CaCdMg4Cu4 (P-1) by HSE12s -> density of states within about 0.2 eV of the Fermi level 0.379 states/eV per atom
Hf5C4P (Immm) by GGA-PBEsol -> density of states within about 0.2 eV of the Fermi level 0.165 states/eV per atom, shear modulus (Hill average) 165.7 GPa, Young's modulus (Hill average) 397.1 GPa, Poisson's ratio (Hill average) 0.198, longitudinal speed of sound in a polycrystal 6.019 km/s, transverse speed of sound in a polycrystal 3.692 km/s
ordered LaNi₂Ga₀.₅Al₁.₅ (P4̄m2), at the lattice parameters of La₂Pt₄GaAl₃ by r²SCAN -> density of states within about 0.2 eV of the Fermi level 0.926 states/eV per atom, elastic constant C11 96.85 GPa, elastic constant C12 42.16 GPa, elastic constant C13 50.10 GPa, elastic constant C33 63.92 GPa, elastic constant C44 -78.63 GPa
Fe2Pt3Ni3 (Cm) by GGA-PBEsol -> density of states within about 0.2 eV of the Fermi level 1.014 states/eV per atom, spin polarisation near the Fermi level -45.46 %, largest spin moment on one atom 2.802 μB
intermetallic BaMg₂LaCu (P4/mmm) by PBEsol+SOC -> density of states within about 0.2 eV of the Fermi level 1.046 states/eV per atom
W2VSe4Te2 (P3m1) by r2SCAN+rVV10 -> density of states within about 0.2 eV of the Fermi level 0.079 states/eV per atom, spin polarisation near the Fermi level -84.22 %, largest spin moment on one atom 1.103 μB
intermetallic RhPd (I4₁/amd) by GGA-PBEsol -> density of states within about 0.2 eV of the Fermi level 1.703 states/eV per atom, mean Fermi velocity 3.061 10⁵ m/s
VNi2Si (P21/m), at 15 GPa by r²SCAN -> density of states within about 0.2 eV of the Fermi level 0.588 states/eV per atom
intermetallic Mn₄Ni₅ (I4/mmm) by r²SCAN (remark: not the ground state) -> density of states within about 0.2 eV of the Fermi level 0.604 states/eV per atom, spin polarisation near the Fermi level -46.03 %, largest spin moment on one atom 3.715 μB
ZrW3 (Immm) by DFT-LDA -> density of states within about 0.2 eV of the Fermi level 0.657 states/eV per atom, mean Fermi velocity 5.307 10⁵ m/s
intermetallic Ta₂W₃Nb₂ (R3̄m) by SCAN -> density of states within about 0.2 eV of the Fermi level 0.794 states/eV per atom
cobalt zirconium silicide (Co₂ZrSi₂) (I4/mmm), under uniaxial strain of -1% in the [100] direction by DFT-LDA -> density of states within about 0.2 eV of the Fermi level 0.528 states/eV per atom
intermetallic Mg₃Sc₂Co₂ (C2/m) by DFT-LDA -> density of states within about 0.2 eV of the Fermi level 0.720 states/eV per atom
lanthanum copper selenide (LaCuSe) (P4/nmm), at the lattice parameters of LaAuSe by GGA-PBEsol -> density of states within about 0.2 eV of the Fermi level 0.137 states/eV per atom
ScPdSn (P-62m), +2% uniaxial strain along [0001], other dimensions held by v2-sregTM -> density of states within about 0.2 eV of the Fermi level 0.372 states/eV per atom
indium telluride (InTe₂) (C2/m) by HSE -> density of states within about 0.2 eV of the Fermi level 0.234 states/eV per atom
3R-S₂Ta, under uniaxial strain of +0.5% in the [11̄00] direction by r2SCAN+D3(BJ) -> density of states within about 0.2 eV of the Fermi level 0.751 states/eV per atom, mean Fermi velocity 2.680 10⁵ m/s, energy relative to the unstrained cell 0.271 meV/atom, uniaxial stress, positive in tension 0.923 GPa
intermetallic TbPtBi (F4̄3m) by GGA-PBEsol -> density of states within about 0.2 eV of the Fermi level 2.726 states/eV per atom, mean Fermi velocity 0.378 10⁵ m/s, spin polarisation near the Fermi level -96.86 %, largest spin moment on one atom 5.773 μB
intermetallic NbTa₂Pt₂Al₄ (C222), at a pressure of 4 GPa by rVV10 -> density of states within about 0.2 eV of the Fermi level 0.818 states/eV per atom
ordered Ti₂PtSi₁.₅Ge₀.₅ (Amm2) by HSE -> density of states within about 0.2 eV of the Fermi level 0.366 states/eV per atom
calcium rhodium cobalt phosphide (CaRhCoP₂) (I4̄m2), (100) plane strained biaxially by -0.75% by r²SCAN -> density of states within about 0.2 eV of the Fermi level 0.443 states/eV per atom, spin polarisation near the Fermi level 25.68 %, largest spin moment on one atom 0.957 μB
intermetallic TaTiIr₆ (P6̄m2) by GGA-PBEsol -> density of states within about 0.2 eV of the Fermi level 0.625 states/eV per atom
CaCoAgSi2 (I-4m2) by r²SCAN -> density of states within about 0.2 eV of the Fermi level 0.375 states/eV per atom, spin polarisation near the Fermi level -6.56 %, shear modulus (Hill average) 60.60 GPa, Young's modulus (Hill average) 150.5 GPa, elastic constant C11 171.4 GPa, elastic constant C12 40.22 GPa
strontium manganese oxide (SrMnO₃) (R3̄c) by LDA+U+SOC (remark: not the ground state) -> density of states within about 0.2 eV of the Fermi level 0.243 states/eV per atom, largest spin moment on one atom 2.905 μB, largest orbital moment on one atom, in size 0.030 μB [observed: SrMnO3 (cubic perovskite, Pm-3m): ordered moment 2.6 μB (for Mn)]
intermetallic PtCu₈ (I4/mmm) by GGA-PBEsol -> density of states within about 0.2 eV of the Fermi level 0.298 states/eV per atom
ordered Ta₀.₂Nb₀.₈ (C2/m), at the lattice parameters of ZrNb₄ by r²SCAN -> density of states within about 0.2 eV of the Fermi level 1.478 states/eV per atom
intermetallic Ta₂W₇ (P3̄m1), at the lattice parameters of V₂W₇ by BLYP -> density of states within about 0.2 eV of the Fermi level 0.400 states/eV per atom
HfAuAg4 (F-43m) by DFT-LDA -> density of states within about 0.2 eV of the Fermi level 0.579 states/eV per atom
iron arsenide (Fe₃As) (P6₃/mmc), parallel (FM) spin order by SOGGA -> density of states within about 0.2 eV of the Fermi level 0.948 states/eV per atom, spin polarisation near the Fermi level -21.45 %, largest spin moment on one atom 1.990 μB
intermetallic SrPd₂GaAl (I4̄m2) by r²SCAN -> density of states within about 0.2 eV of the Fermi level 0.470 states/eV per atom
SnPt2SSe5 (P3m1) by r2SCAN+D3(BJ) -> density of states within about 0.2 eV of the Fermi level 0.089 states/eV per atom
intermetallic Sc₂Ni₃Cu₃ (R32) by r²SCAN -> density of states within about 0.2 eV of the Fermi level 0.561 states/eV per atom